Calculated properties

| compound | case | theory | remark | result |
|---|---|---|---|---|
| uncovered (111) face of rhodium | F atom (bonded to Ti) of intact adsorbed TiF4, θ = 1.01 nm⁻² | r²SCAN ΔSCF on r²SCAN+rVV10 geometries | its lab check passed, but had no case like this | F 1s core-level binding energy (CLBE, Fermi-level reference, aligned to one measured peak) 683.79 eV |
| SiO₂(101) (α-cristobalite, 4.9 F nm⁻²) | surface F atom (bonded to Si, and to Hf of the adsorbate; level with the adsorbate-free surface's top heavy atom) beside intact adsorbed HfCl4, θ = 0.61 nm⁻² | r²SCAN ΔSCF on r²SCAN+rVV10 geometries | its lab check passed, but had no case like this | F 1s core-electron binding energy (CEBE) from the adsorbate-free substrate's vacuum level on a scale anchored to one measured line 693.71 eV |
| clean TiN(100) slab | F atom (bonded to C; one of 6 alike) of intact adsorbed hexafluoroacetylacetone (enol), θ = 0.86 nm⁻² | PBEsol ΔSCF on r²SCAN+rVV10 geometries | its lab check passed, but had no case like this; at best metastable, as a reacted form is lower | F 1s core-level binding energy (CLBE, Fermi-level reference, aligned to one measured peak) 687.92 eV |
| HfO₂(-111) (monoclinic, clean surface) | F atom (in F5W; bonded to W, and to Hf of the surface; one of 2 alike) of reacted WF6 (split into F5W (on Hf and O) and F (on Hf)), θ = 0.76 nm⁻² | PBEsol ΔSCF on r²SCAN+rVV10 geometries | its lab check passed, but had no case like this; other products may be lower | F 1s core-electron binding energy (CEBE) from the adsorbate-free substrate's vacuum level on a scale anchored to one measured line 689.64 eV |
| hydroxylated α-Al₂O₃(0001) surface with 15.3 bridging OH groups per nm² | F atom (bonded to Si; accepting an H bond from O; one of 2 alike) of intact adsorbed SiF2, θ = 0.73 nm⁻² | PBEsol ΔSCF on r²SCAN+rVV10 geometries | its lab check passed, but had no case like this | F 1s core-electron binding energy (CEBE) from the adsorbate-free substrate's vacuum level on a scale anchored to one measured line 689.96 eV |
| Ru(0001), with a full layer of H in fcc hollows | F atom (bonded to Ru of the surface) of adsorbed atomic F, coverage 0.99 per nm² | RPBE ΔSCF on r²SCAN+rVV10 geometries | its lab check passed, but had no case like this; at best metastable, as a reacted form is lower | F 1s core-level binding energy (CLBE, Fermi-level reference, aligned to one measured peak) 681.48 eV |
| 0.25 ML O(fcc)/Ir(111)-(2×2) | F atom (bonded to Ir of the surface; accepting an H bond from O) of reacted HF (split into F (on Ir) and H (on O)), θ = 0.98 nm⁻² | RPBE ΔSCF on r²SCAN+rVV10 geometries | its lab check passed, but had no case like this; other products may be lower | F 1s core-level binding energy (CLBE, Fermi-level reference, aligned to one measured peak) 682.53 eV |
| (2×1)-reconstructed Si(100) surface with one Si–NH₂ and one Si–H per dimer, all Si–NH₂ on the same side of the row | F atom (bonded to Si of the surface; one of 3 alike) of reacted ClF3 (split into Cl (on Si) and 3 × F (on Si)), θ = 0.85 nm⁻² | HSE06 ΔSCF on r²SCAN+rVV10 geometries | other products may be lower | F 1s core-electron binding energy (CEBE) from the adsorbate-free substrate's vacuum level on a scale anchored to one measured line 689.25 eV |
| bare NiAl(110) | F atom (in CF; bonded to C) of reacted CF2 (split into CF (on Al and Ni) and F (on Al)), coverage 1.08 per nm² | r²SCAN ΔSCF on r²SCAN+rVV10 geometries | its lab check passed, but had no case like this; other products may be lower | F 1s core-level binding energy (CLBE, Fermi-level reference, aligned to one measured peak) 684.82 eV |
| uncovered (110) face of tungsten | F atom (bonded to 2 W of the surface) of adsorbed atomic F, θ = 0.88 nm⁻² | r²SCAN ΔSCF on r²SCAN+rVV10 geometries | its lab check passed, but had no case like this | F 1s core-level binding energy (CLBE, Fermi-level reference, aligned to one measured peak) 684.23 eV |
| bare β-Si3N4(0001) | F atom (in F4W; bonded to W, and to Si of the surface) of reacted WF6 (split into F4W (on N and Si) and 2 × F (on Si)), coverage 0.67 per nm² | r²SCAN ΔSCF on r²SCAN+rVV10 geometries | its lab check passed, but had no case like this; the surface is metastable, as it has a lower form; other products may be lower | F 1s core-electron binding energy (CEBE) from the adsorbate-free substrate's vacuum level on a scale anchored to one measured line 693.38 eV |
| uncovered (110) face of molybdenum | F atom (bonded to N; one of 3 alike) of intact adsorbed NF3, θ = 0.89 nm⁻² | PBEsol ΔSCF on r²SCAN+rVV10 geometries | its lab check passed, but had no case like this; at best metastable, as a reacted form is lower | F 1s core-level binding energy (CLBE, Fermi-level reference, aligned to one measured peak) 685.99 eV |
| Si(001)–SiO₂ interface model 3 | added F atom (bonded to 1 Si at 1.62 Å; 2.2 Å into the Si from the interface) at a regular Si-Si bond with added 2 F (charge 0; 0.6 Å into the Si from the interface) in a stack | r²SCAN ΔSCF on HSE06 geometries | atoms' shifts narrowly missed their lab check; one small model of the interface; atoms move off their sites | F 1s binding energy relative to the Si valence band maximum, calibrated to one experimental peak 685.57 eV |
| uncovered (111) face of copper | F atom (bonded to Al) of intact adsorbed AlF3, θ = 1.14 nm⁻² | PBEsol ΔSCF on r²SCAN+rVV10 geometries | its lab check passed, but had no case like this | F 1s core-level binding energy (CLBE, Fermi-level reference, aligned to one measured peak) 684.19 eV |
| clean amorphous InGaZnO₄ | F atom (bonded to Xe, and to In of the surface) of intact adsorbed XeF2, θ = 0.86 nm⁻² | HSE06 ΔSCF on r²SCAN+rVV10 geometries | its lab check passed, but had no case like this; one small patch, and a learned potential made the glass; at best metastable, as a reacted form is lower; less sure, as electrons probably drifted into a level that the hole pulls down | F 1s core-electron binding energy (CEBE) from the adsorbate-free substrate's vacuum level on a scale anchored to one measured line 691.20 eV |
| clean CoSi₂(111) with the surface stacking sequence Si/Co/Si | F atom (bonded to C) of intact adsorbed CF, θ = 0.91 nm⁻² | r²SCAN ΔSCF on r²SCAN+rVV10 geometries | its lab check passed, but had no case like this; at best metastable, as a reacted form is lower; a bond of the surface opens | F 1s core-level binding energy (CLBE, Fermi-level reference, aligned to one measured peak) 684.80 eV |